Within MACE-MPA-0 (machine-learned potential), hexagonal Hf2SiN (No. 194) is found to have a volume of 15.0 Å³/atom. orthorhombic NbPt (No. 38) was studied in PET-MAD-S 1.6 (machine-learned potential), where its volume equals 16.6 Å³/atom.